DFT results

At the r2SCAN level, Hf₂Co(100) surface in I4/mcm shows a work function Φ of 3.81 eV.
At the r2SCAN level, Hf₂TcAl(110) surface in Fm3̄m shows a work function Φ of 4.39 eV.
At the r2SCAN level, the (111) surface of SmRh3C in Pm-3m shows a work function Φ of 4.26 eV.
According to r2SCAN+rVV10, SrY₂O₂(105) surface in I4/mmm has a work function Φ of 2.97 eV.
According to r2SCAN, the (100) surface of Rh4ZnSi2 in C2/m has a work function Φ of 4.58 eV.
According to r2SCAN, Ba₄UN₄(203) surface in C2/m has a work function Φ of 2.47 eV.
According to r2SCAN, Ta₃AlC(010) surface in Cmcm has a work function Φ of 4.32 eV.
According to PBEsol, Nb₄CrSi₃(101) surface in I4/mcm (ISPIN = 1) has a work function Φ of 4.15 eV.
At the r2SCAN level, MgRhP(101̄1) surface in P6̄2m shows a work function Φ of 3.88 eV.
According to r2SCAN+rVV10, Sc₃Se₂S₂(201) surface in C2/m has a work function Φ of 4.03 eV.
At the PBEsol level, FeB₂(210) surface in Pnma (ISPIN = 1) shows a work function Φ of 4.71 eV.
At the r2SCAN level, Zr₃O(112̄6) surface in R3̄c shows a work function Φ of 3.24 eV.